{"compound": "W2SnP", "space_group": "P4mm, #99", "method": "DFT-r2SCAN", "ΔEf [eV atom⁻¹]": 0.1}
{"compound": "Sn4Se3S3", "space_group": "P2/m, #10", "method": "DFT-r2SCAN", "remark": "doubtful: it includes the strain energy of another functional's geometry", "ΔEf [eV atom⁻¹]": -0.4}